Computed values

With DFT-PBEsol, we obtain for V$_2$Ti$_3$ZrN$_6$ (Pmm2, No. 25) a cell parameter a of 2.991 Å, a unit-cell edge length b of 4.245 Å, a lattice constant c of 8.967 Å, a mass density of 6.137 g/cm3 and a nearest-neighbor distance averaged over all atoms of 2.078 Å.

With DFT-PBE, we obtain for Zn$_4$CdMg$_3$O$_8$ (Pm, No. 6) ([001], [010] shear strain component = +3%) a nearest-neighbor distance averaged over all atoms of 2.002 Å, a minimum distance from O to its nearest neighbors of 1.956 Å and a longest O bond length in the first coordination shell of 2.221 Å.

With PBE+U, we obtain for VNi$_3$Li$_2$O$_8$ (P2/c, No. 13) a volume per atom of 11 Å3/atom.

With DFT (LDA), we obtain for MnS2 (Pa-3) (on the lattice of MnSe2) an electronic density of states near the Fermi level (within about 0.4 eV) of 0.955 states/eV per atom, a DOS spin polarization near E$_F$ of -62.14 % and a largest atomic spin magnetic moment of 1.380 μ_B. In the lab, unstrained MnS2 (Pa-3) shows an ordered moment of 5 μB (for Mn, 4.2 K).